## amorphous InGaZnO4, O atom (bonded to 2 Ga and 2 Zn; to 2 Ga and 1 Zn without the defect; 3.40 Å from the defect) at interstitial H (charge +1; as a hydroxyl; nearest metals Zn at 2.5 Å, In at 2.6 Å, Ga at 3.0 Å, In at 3.0 Å and In at 3.2 Å)
r²SCAN results
remark: such values missed their lab check; a learned potential made the glass; includes a lasting rearrangement of the glass; the sign means little, as η is near 1
quadrupole coupling C_Q of ¹⁷O: -2.45 MHz
field-gradient asymmetry η: 0.99

## amorphous SiO2 with 4.1 OH per nm², reaction O-H* + Hf(NEtMe)4 → O-Hf(NEtMe)3* + HNEtMe (Hf(NEtMe)4 = tetrakis(ethylmethylamido)hafnium) at a full inhibitor layer of trimethoxy(propyl)silane (bound by Si(nPr)(OMe)3 + H* → SiC5H13O2* + CH4O; 2.8 per nm²), less one molecule per cell,, 1.45 nm² cell
HSE06-D3(BJ)//r2SCAN+rVV10 results
remark: not checked against measurements; from a constrained structure, not a true saddle; one patch of a glass that a learned potential made; the slab has a lower form
transition-state energy (relative to the separated reactants): -0.93 eV